Calculated properties

wurtzite AlN (No. 186), pair made of a Ge dopant on an Al site and a Hf dopant on an Al site, charge -1, spin 1/2, about Cs symmetry, nucleus: N with 3 Al at 1.86 to 1.89 Å and 1 Hf at 2.11 Å, 2.11 Å from the atom with the most spin, mean of 2 alike
functional: HSE06 hybrid DFT
isotropic ¹⁴N hyperfine coupling a: 1.64 MHz
axial ¹⁴N hyperfine coupling b (A∥ = a + 2b): 1.46 MHz
quadrupole coupling eQVzz/h of ¹⁴N: -0.85 MHz
field-gradient asymmetry η: 0.52
net spin on the atom (in its Voronoi cell): 0.043 electrons
net s spin on the atom (in its PAW sphere): 0.001 electrons

gas-phase ligand exchange Zr(N(CH3)2)4 + AlCl3 → Zr(N(CH3)2)3Cl + Al(N(CH3)2)Cl2
functional: PW6B95-D3(BJ)//ωB97X-D3(BJ)
remark: not checked against measurements
reaction enthalpy at 298 K: -71.6 kJ/mol

3C-SiC, B dopant on a Si site, N↑ − N↓ equivalent to 1 μB at q = 0 and 0 μB at q = -1
functional: HISS + one-dimensional multiphonon theory with HSE06 coupling
remark: the carrier changes its orbital on the way; such values missed their lab check badly, and real capture can be far faster
direct multiphonon capture cross-section at 300 K (electron capture at charge 0): 6.7e-17 cm²

cubic C (No. 227), pair made of B on a lattice site and Si on a lattice site, net charge +1 e
functional: r2SCAN meta-GGA
remark: such values missed their lab check; one k-point can split like atoms by about 0.3 eV
initial-state C 1s binding-energy shift from the perfect crystal (mean over 3 atoms 1.8 Å from the defect's centre): 0.64 eV
initial-state C 1s binding-energy shift from the perfect crystal (mean over 3 atoms 2.2 Å from the defect's centre): -0.24 eV
initial-state C 1s binding-energy shift from the perfect crystal (mean over 2 atoms 2.8 Å from the defect's centre): 0.73 eV
initial-state C 1s binding-energy shift from the perfect crystal (mean over 3 atoms 3.0 Å from the defect's centre): 1.35 eV
initial-state C 1s binding-energy shift from the perfect crystal (mean over 6 atoms 3.4 Å from the defect's centre): 0.89 eV